Relaxed structures from a DFT study of Ti(C6H6)2 adsorbed on Si-terminated C54-TiSi2(111) precovered with 17.6 Ti per nm²

They can include metastable forms and reference structures, such as a clean host or a free molecule. Learned potentials proposed many of the starting structures, and made any amorphous part.

A slab (C12H12Si64Ti65, net moment 5.7 μB), relaxed in rev-vdW-DF2 with the first 40 atoms held:
153
Lattice="13.9682 0 0 -5.9337 13.0041 0 0 0 27.5" pbc="T T F"
Si 10.981 0.555 6
Si 1.509 2.181 6
Si 6.006 3.806 6
Si 10.502 5.432 6
Si 1.03 7.057 6
Si 5.526 8.683 6
Si -3.946 10.308 6
Si 0.551 11.934 6
Si 8.08 1.548 6.934
Si -1.392 3.174 6.934
Si 3.104 4.799 6.934
Si 7.601 6.425 6.934
Si -1.871 8.05 6.934
Si 2.625 9.676 6.934
Si 7.122 11.301 6.934
Si -2.35 12.927 6.934
Ti 13.449 0.798 7.256
Ti 3.977 2.423 7.256
Ti 8.473 4.049 7.256
Ti -0.999 5.674 7.256
Ti 3.498 7.3 7.256
Ti 7.994 8.925 7.256
Ti -1.478 10.551 7.256
Ti 3.019 12.176 7.256
Ti 6.051 0.165 8.19
Ti 10.548 1.791 8.19
Ti 1.076 3.416 8.19
Ti 5.572 5.042 8.19
Ti 10.068 6.667 8.19
Ti 0.597 8.293 8.19
Ti 5.093 9.918 8.19
Ti -4.379 11.544 8.19
Si 1.948 1.04 8.512
Si 6.445 2.666 8.512
Si 10.941 4.291 8.512
Si 1.469 5.917 8.512
Si 5.965 7.542 8.512
Si -3.506 9.168 8.512
Si 0.99 10.793 8.512
Si 5.486 12.419 8.512
Si 8.499 0.413 9.434
Si 12.997 2.034 9.43
Si 3.532 3.658 9.435
Si 8.031 5.286 9.434
Si -1.442 6.906 9.436
Si 3.049 8.547 9.425
Si 7.546 10.157 9.428
Si -1.917 11.788 9.433
Si 4.349 1.249 9.726
Si 8.85 2.872 9.724
Si -0.639 4.493 9.728
Si 3.868 6.125 9.708
Si 8.365 7.744 9.718
Si -1.116 9.373 9.717
Si 3.384 11.008 9.722
Si 7.878 12.619 9.703
Si 10.86 0.68 10.718
Si 5.923 3.924 10.718
Si 10.423 5.547 10.741
Si 0.918 7.199 10.725
Si 5.431 8.807 10.729
Si -4.024 10.428 10.732
Si 0.438 12.069 10.733
Si 1.41 2.32 10.757
Ti 6.812 1.561 11.04
Ti 11.32 3.177 11.043
Ti 1.816 4.83 10.977
Ti 6.334 6.435 11.02
Ti -3.139 8.054 11.015
Ti 1.349 9.702 11.012
Ti 5.843 11.32 10.996
Ti -3.631 12.945 10.991
Ti 13.305 0.843 11.826
Ti 3.358 7.373 11.831
Ti 3.867 2.483 11.863
Ti 8.364 4.117 11.851
Ti -1.099 5.729 11.881
Ti 7.867 8.975 11.851
Ti -1.584 10.627 11.857
Ti 2.871 12.245 11.866
Si 4.4 4.969 12.325
Si 3.867 9.844 12.342
Si 8.352 11.447 12.298
Si 4.862 0.115 12.42
Si 9.345 1.692 12.381
Si -0.142 3.278 12.45
Si 8.871 6.578 12.364
Si -0.624 8.21 12.368
Si 1.729 1.404 13.322
Si 6.174 3.018 13.293
Si 10.733 4.625 13.315
Si 1.197 6.302 13.323
Si 5.721 7.883 13.281
Si -3.755 9.478 13.268
Si 0.725 11.184 13.315
Si 5.213 12.79 13.277
Ti 2.233 3.977 13.443
Ti -3.252 12.007 13.502
Ti 1.731 8.835 13.613
Ti 6.217 10.427 13.574
Ti 7.188 0.682 13.734
Ti 11.74 2.281 13.739
Ti 6.746 5.526 13.661
Ti -2.731 7.151 13.65
Ti 3.649 6.533 14.233
Ti 7.641 12.963 14.241
Ti 8.666 3.225 14.312
Ti 8.143 8.078 14.332
Ti -1.334 9.721 14.341
Ti 3.178 11.351 14.334
Ti -0.829 4.859 14.382
Ti 4.065 1.569 14.518
Ti 8.6 10.668 14.894
Ti 9.595 0.951 14.991
Ti 4.457 4.183 14.972
Ti 9.129 5.81 14.977
Ti -0.335 7.463 15
Ti 4.14 9.085 14.955
Ti -0.913 12.302 15.018
Ti 0.486 2.621 15.215
Ti 1.93 0.232 15.697
Ti 6.569 2.308 15.728
Ti 10.996 3.66 15.745
Ti 1.736 5.07 15.712
Ti 5.97 6.835 15.683
Ti -3.472 8.545 15.703
Ti 1.031 10.186 15.703
Ti 5.568 11.782 15.669
C 4.265 2.55 16.619
C 3.754 1.096 16.796
C 3.279 3.712 16.878
C 1.795 3.367 17.069
H 4.554 0.452 17.231
C 1.395 1.897 17.19
H 5.169 2.743 17.281
C 2.482 0.948 17.615
H 3.68 4.419 17.647
H 0.455 1.765 17.75
H 1.298 4.047 17.808
H -3.707 12.975 18.057
Ti 3.165 2.558 18.801
H 5.78 3.558 20.016
C 4.77 3.183 20.174
H 5.382 1.077 20.404
H 3.867 5.167 20.416
C 4.547 1.776 20.464
C 3.694 4.09 20.485
C 2.131 2.192 20.699
C 2.403 3.618 20.706
C 3.267 1.308 20.754
H 1.58 4.322 20.837
H 3.104 0.238 20.893
H 1.131 1.822 20.91

A slab (C12H12Si64Ti65, net moment 2.6 μB), relaxed in rev-vdW-DF2 with the first 40 atoms held:
153
Lattice="13.9682 0 0 -5.9337 13.0041 0 0 0 27.5" pbc="T T F"
Si 10.981 0.555 6
Si 1.509 2.181 6
Si 6.006 3.806 6
Si 10.502 5.432 6
Si 1.03 7.057 6
Si 5.526 8.683 6
Si -3.946 10.308 6
Si 0.551 11.934 6
Si 8.08 1.548 6.934
Si -1.392 3.174 6.934
Si 3.104 4.799 6.934
Si 7.601 6.425 6.934
Si -1.871 8.05 6.934
Si 2.625 9.676 6.934
Si 7.122 11.301 6.934
Si -2.35 12.927 6.934
Ti 13.449 0.798 7.256
Ti 3.977 2.423 7.256
Ti 8.473 4.049 7.256
Ti -0.999 5.674 7.256
Ti 3.498 7.3 7.256
Ti 7.994 8.925 7.256
Ti -1.478 10.551 7.256
Ti 3.019 12.176 7.256
Ti 6.051 0.165 8.19
Ti 10.548 1.791 8.19
Ti 1.076 3.416 8.19
Ti 5.572 5.042 8.19
Ti 10.068 6.667 8.19
Ti 0.597 8.293 8.19
Ti 5.093 9.918 8.19
Ti -4.379 11.544 8.19
Si 1.948 1.04 8.512
Si 6.445 2.666 8.512
Si 10.941 4.291 8.512
Si 1.469 5.917 8.512
Si 5.965 7.542 8.512
Si -3.506 9.168 8.512
Si 0.99 10.793 8.512
Si 5.486 12.419 8.512
Si 8.506 0.407 9.428
Si 13.014 2.035 9.437
Si 3.525 3.664 9.44
Si 8.023 5.277 9.434
Si -1.434 6.907 9.432
Si 3.053 8.526 9.436
Si 7.544 10.158 9.428
Si -1.927 11.799 9.421
Si 4.34 1.256 9.718
Si 8.835 2.871 9.716
Si -0.63 4.505 9.732
Si 3.878 6.121 9.736
Si 8.343 7.74 9.71
Si -1.113 9.375 9.7
Si 3.383 10.989 9.711
Si 7.873 12.626 9.714
Si 10.894 0.669 10.739
Si 5.903 3.93 10.738
Si 10.423 5.567 10.742
Si 0.946 7.18 10.736
Si 5.438 8.784 10.743
Si -4.062 10.448 10.699
Si 0.453 12.057 10.716
Si 1.398 2.327 10.768
Ti -3.163 8.079 10.95
Ti 6.803 1.56 11.001
Ti 11.297 3.183 10.993
Ti 6.349 6.425 11.038
Ti 1.351 9.688 10.998
Ti 5.842 11.295 11.001
Ti -3.63 12.952 11.013
Ti 1.829 4.818 11.051
Ti -1.629 10.628 11.817
Ti 2.884 12.222 11.842
Ti 13.346 0.869 11.866
Ti 3.854 2.497 11.863
Ti 8.357 4.097 11.868
Ti -1.103 5.746 11.879
Ti 3.378 7.338 11.883
Ti 7.87 8.971 11.86
Si 4.828 0.081 12.322
Si 9.299 1.688 12.328
Si -0.618 8.249 12.289
Si 3.874 9.815 12.336
Si 8.358 11.451 12.33
Si -0.156 3.377 12.443
Si 4.397 4.962 12.418
Si 8.828 6.563 12.362
Si 10.721 4.625 13.239
Si -3.802 9.557 13.236
Si 1.702 1.406 13.332
Si 6.229 3.013 13.292
Si 5.72 7.818 13.324
Si 0.712 11.116 13.253
Si 5.226 12.705 13.255
Si 1.171 6.214 13.369
Ti -2.778 7.245 13.425
Ti 11.658 2.232 13.523
Ti 7.188 0.649 13.593
Ti 1.739 8.764 13.597
Ti 6.233 10.36 13.608
Ti -3.248 12.056 13.595
Ti 2.241 3.925 13.668
Ti 6.772 5.497 13.741
Ti 4.171 1.567 14.307
Ti -1.397 9.786 14.258
Ti 3.127 11.301 14.302
Ti 7.641 12.908 14.302
Ti 8.666 3.192 14.355
Ti 3.615 6.429 14.419
Ti 8.181 8.062 14.359
Ti -1.049 4.876 14.623
Ti -0.447 7.482 14.844
Ti 9.569 0.861 14.913
Ti 4.119 9.031 14.945
Ti 8.631 10.684 14.939
Ti -0.838 12.322 14.937
Ti 0.048 2.537 15.025
Ti 4.639 4.158 14.98
Ti 9.364 5.804 15.01
Ti -3.409 8.527 15.62
Ti 6.53 1.998 15.688
Ti 6.015 6.878 15.75
Ti 0.982 10.068 15.661
Ti 5.487 11.704 15.666
Ti 2.095 0.407 15.772
H 1.896 2.422 15.819
Ti 11.099 3.329 15.842
Ti 1.249 5.21 15.981
C -2.323 5.383 16.544
H -0.041 0.619 16.632
C -0.992 6.14 16.559
H 10.821 6.21 16.552
H -1.279 7.29 16.562
C 1.498 2.218 16.917
C 0.292 1.49 17.268
H 2.876 3.84 17.48
Ti -0.253 3.591 17.715
C 11.512 4.397 17.689
C -0.11 5.877 17.737
C 1.945 3.322 17.761
H 10.505 3.911 17.79
H 0.759 6.558 17.842
C -0.174 1.546 18.635
H 12.97 0.906 18.951
C -1.849 4.674 18.967
C -0.671 5.423 18.987
C 1.496 3.299 19.127
C 0.501 2.384 19.551
H 1.898 4.023 19.837
H 11.69 4.27 19.886
H -0.148 5.617 19.923
H 0.13 2.452 20.575

A slab (C12H12Si64Ti65, net moment 3.2 μB), relaxed in rev-vdW-DF2 with the first 40 atoms held:
153
Lattice="13.9682 0 0 -5.9337 13.0041 0 0 0 27.5" pbc="T T F"
Si 10.981 0.555 6
Si 1.509 2.181 6
Si 6.006 3.806 6
Si 10.502 5.432 6
Si 1.03 7.057 6
Si 5.526 8.683 6
Si -3.946 10.308 6
Si 0.551 11.934 6
Si 8.08 1.548 6.934
Si -1.392 3.174 6.934
Si 3.104 4.799 6.934
Si 7.601 6.425 6.934
Si -1.871 8.05 6.934
Si 2.625 9.676 6.934
Si 7.122 11.301 6.934
Si -2.35 12.927 6.934
Ti 13.449 0.798 7.256
Ti 3.977 2.423 7.256
Ti 8.473 4.049 7.256
Ti -0.999 5.674 7.256
Ti 3.498 7.3 7.256
Ti 7.994 8.925 7.256
Ti -1.478 10.551 7.256
Ti 3.019 12.176 7.256
Ti 6.051 0.165 8.19
Ti 10.548 1.791 8.19
Ti 1.076 3.416 8.19
Ti 5.572 5.042 8.19
Ti 10.068 6.667 8.19
Ti 0.597 8.293 8.19
Ti 5.093 9.918 8.19
Ti -4.379 11.544 8.19
Si 1.948 1.04 8.512
Si 6.445 2.666 8.512
Si 10.941 4.291 8.512
Si 1.469 5.917 8.512
Si 5.965 7.542 8.512
Si -3.506 9.168 8.512
Si 0.99 10.793 8.512
Si 5.486 12.419 8.512
Si 8.503 0.408 9.431
Si 13 2.029 9.437
Si 3.534 3.658 9.435
Si 8.028 5.282 9.433
Si -1.446 6.918 9.424
Si 3.052 8.534 9.428
Si 7.554 10.165 9.435
Si -1.929 11.792 9.434
Si 4.358 1.248 9.729
Si 8.837 2.866 9.726
Si -0.632 4.494 9.708
Si 3.866 6.117 9.713
Si 8.356 7.749 9.719
Si -1.114 9.382 9.716
Si 3.386 10.997 9.708
Si 7.883 12.632 9.732
Si 1.419 2.301 10.723
Si 5.922 3.917 10.734
Si 10.393 5.566 10.726
Si 0.938 7.185 10.722
Si 5.447 8.804 10.728
Si -4.055 10.448 10.745
Si 0.435 12.063 10.711
Si 10.882 0.688 10.766
Ti 6.834 1.555 11.048
Ti 11.29 3.197 10.989
Ti 1.832 4.809 11.01
Ti 6.329 6.429 11.012
Ti -3.147 8.073 11.005
Ti 1.349 9.698 10.994
Ti 5.845 11.318 11.007
Ti -3.623 12.947 11.029
Ti -1.134 5.743 11.83
Ti 3.376 7.354 11.844
Ti 2.872 12.22 11.833
Ti 13.33 0.853 11.881
Ti 3.858 2.484 11.861
Ti 8.361 4.105 11.867
Ti 7.887 9.003 11.862
Ti -1.605 10.625 11.858
Si -0.107 3.339 12.328
Si 4.371 4.95 12.346
Si -0.626 8.217 12.332
Si 3.873 9.823 12.313
Si 4.874 0.085 12.39
Si 9.337 1.655 12.449
Si 8.847 6.58 12.356
Si 8.37 11.5 12.419
Si 1.665 1.374 13.318
Si 6.2 2.983 13.307
Si 10.668 4.655 13.303
Si 1.225 6.268 13.258
Si 5.724 7.867 13.27
Si -3.744 9.517 13.281
Si 0.72 11.166 13.283
Si 5.256 12.763 13.346
Ti 11.715 2.332 13.498
Ti 2.241 3.913 13.633
Ti 6.729 5.524 13.638
Ti -2.752 7.174 13.601
Ti 1.725 8.806 13.568
Ti 6.238 10.394 13.556
Ti -3.237 12.044 13.641
Ti 7.243 0.651 13.751
Ti -0.843 4.89 14.244
Ti 4.12 1.587 14.347
Ti 3.652 6.457 14.309
Ti 8.153 8.074 14.335
Ti -1.318 9.717 14.325
Ti 3.139 11.326 14.264
Ti 8.603 3.234 14.351
Ti 7.584 12.952 14.623
Ti -0.35 7.457 14.942
Ti 4.089 9.028 14.907
Ti 0.047 2.574 14.972
Ti 4.62 4.189 14.961
Ti 9.131 5.815 14.985
Ti 8.65 10.634 14.956
Ti -0.854 12.318 14.982
Ti 9.929 1.019 15.208
Ti 1.995 0.436 15.725
Ti 6.466 2.041 15.742
Ti 11.114 3.5 15.728
Ti 1.509 5.267 15.658
Ti 5.993 6.914 15.698
Ti -3.441 8.501 15.693
Ti 1.059 10.15 15.674
Ti 5.437 11.604 15.716
C -0.233 1.075 16.717
C 6.764 12.953 16.821
C 11.214 0.287 17.076
C -0.72 2.451 17.142
C 10.793 1.754 17.186
H 0.683 0.797 17.329
H 0.053 3.118 17.548
H 7.128 12.138 17.494
C 11.876 2.682 17.635
H 9.876 1.865 17.786
H 4.817 12.63 17.854
H 11.64 3.624 18.148
Ti 12.558 1.02 18.804
H 1.26 0.222 20.015
C 0.227 0.53 20.17
H 0.697 2.667 20.396
H 7.491 11.491 20.432
C -0.089 1.913 20.468
C 7.245 12.552 20.491
C 11.49 1.334 20.692
C 12.566 2.302 20.72
C 5.933 12.943 20.742
H 12.327 3.358 20.844
H 10.469 1.639 20.912
H 5.162 12.183 20.881

A slab (C12H12Si64Ti65, net moment 3.4 μB), relaxed in rev-vdW-DF2 with the first 40 atoms held:
153
Lattice="13.9682 0 0 -5.9337 13.0041 0 0 0 27.5" pbc="T T F"
Si 10.981 0.555 6
Si 1.509 2.181 6
Si 6.006 3.806 6
Si 10.502 5.432 6
Si 1.03 7.057 6
Si 5.526 8.683 6
Si -3.946 10.308 6
Si 0.551 11.934 6
Si 8.08 1.548 6.934
Si -1.392 3.174 6.934
Si 3.104 4.799 6.934
Si 7.601 6.425 6.934
Si -1.871 8.05 6.934
Si 2.625 9.676 6.934
Si 7.122 11.301 6.934
Si -2.35 12.927 6.934
Ti 13.449 0.798 7.256
Ti 3.977 2.423 7.256
Ti 8.473 4.049 7.256
Ti -0.999 5.674 7.256
Ti 3.498 7.3 7.256
Ti 7.994 8.925 7.256
Ti -1.478 10.551 7.256
Ti 3.019 12.176 7.256
Ti 6.051 0.165 8.19
Ti 10.548 1.791 8.19
Ti 1.076 3.416 8.19
Ti 5.572 5.042 8.19
Ti 10.068 6.667 8.19
Ti 0.597 8.293 8.19
Ti 5.093 9.918 8.19
Ti -4.379 11.544 8.19
Si 1.948 1.04 8.512
Si 6.445 2.666 8.512
Si 10.941 4.291 8.512
Si 1.469 5.917 8.512
Si 5.965 7.542 8.512
Si -3.506 9.168 8.512
Si 0.99 10.793 8.512
Si 5.486 12.419 8.512
Si 8.506 0.413 9.434
Si 13.004 2.034 9.432
Si 3.543 3.66 9.43
Si 8.028 5.282 9.436
Si -1.446 6.916 9.429
Si 3.046 8.532 9.431
Si 7.542 10.159 9.43
Si -1.923 11.786 9.434
Si 4.345 1.25 9.714
Si 8.846 2.876 9.727
Si -0.649 4.502 9.707
Si 3.877 6.129 9.724
Si 8.359 7.742 9.717
Si -1.109 9.379 9.723
Si 3.377 10.988 9.705
Si 7.873 12.623 9.717
Si 10.899 0.685 10.725
Si 1.429 2.335 10.736
Si 10.409 5.555 10.733
Si 0.904 7.198 10.713
Si 5.422 8.788 10.738
Si 5.918 3.929 10.75
Si -4.042 10.435 10.752
Si 0.462 12.062 10.752
Ti 6.809 1.567 11.021
Ti 11.312 3.192 11.014
Ti 1.82 4.842 10.958
Ti 6.333 6.429 11.026
Ti -3.143 8.06 11.013
Ti 1.358 9.684 11.032
Ti 5.828 11.302 10.998
Ti -3.631 12.953 10.992
Ti 3.884 2.501 11.848
Ti 2.929 12.238 11.827
Ti 13.349 0.868 11.861
Ti 8.351 4.092 11.881
Ti -1.117 5.756 11.854
Ti 3.326 7.341 11.87
Ti 7.856 8.975 11.852
Ti -1.611 10.602 11.869
Si -0.178 3.35 12.329
Si 3.841 9.782 12.332
Si 8.304 11.447 12.324
Si 4.81 0.071 12.353
Si 9.362 1.708 12.366
Si 4.387 4.976 12.36
Si 8.859 6.571 12.352
Si -0.594 8.218 12.398
Si 0.731 11.162 13.236
Si 1.711 1.438 13.273
Si 10.689 4.625 13.293
Si 5.698 7.851 13.293
Si -3.74 9.503 13.289
Si 5.305 12.787 13.27
Si 6.194 2.947 13.415
Ti 2.189 4.037 13.4
Si 1.202 6.371 13.361
Ti -3.353 12.031 13.516
Ti 7.238 0.604 13.585
Ti 11.702 2.283 13.646
Ti 6.737 5.506 13.637
Ti -2.75 7.168 13.633
Ti 6.214 10.4 13.608
Ti 1.735 8.867 13.773
Ti 4.088 1.558 14.349
Ti -0.86 4.881 14.311
Ti 8.137 8.079 14.311
Ti 3.305 11.338 14.258
Ti 7.706 12.981 14.338
Ti 8.651 3.163 14.385
Ti 3.644 6.464 14.357
Ti -1.29 9.711 14.372
Ti 8.621 10.689 14.93
Ti 9.604 0.893 14.957
Ti 0.251 2.654 14.974
Ti 4.532 4.084 15.02
Ti 9.119 5.796 14.958
Ti -0.382 7.459 15.028
Ti 4.166 9.056 14.986
Ti -1.043 12.321 15.022
H 2.194 2.32 15.549
Ti 11.036 3.625 15.703
Ti 1.501 5.041 15.721
Ti 6.043 6.811 15.693
Ti -3.494 8.515 15.696
Ti 1.12 11.009 15.701
Ti 5.607 11.789 15.683
Ti 6.457 1.458 15.829
Ti 2.041 0.386 15.865
H 3.32 4.801 16.366
C 1.895 2.905 16.595
H -1.888 11.319 16.592
C 3.099 3.754 16.919
C -1.564 12.269 17.133
C -0.088 12.573 17.088
H 0.633 1.309 17.494
Ti 3.817 1.717 17.598
C 1.547 1.924 17.639
H 0.545 11.748 17.566
C 6.035 0.875 17.846
H 7.084 1.286 17.847
C 3.528 3.898 18.299
C -2.304 12.494 18.339
H 4.271 4.662 18.536
H -3.244 11.959 18.506
C 2.01 2.119 18.981
C 5.373 1.007 19.122
C 2.942 3.122 19.307
C 4.208 0.265 19.377
H 1.642 1.447 19.756
H 5.779 1.681 19.878
H 3.705 0.352 20.339
H 3.307 3.205 20.332
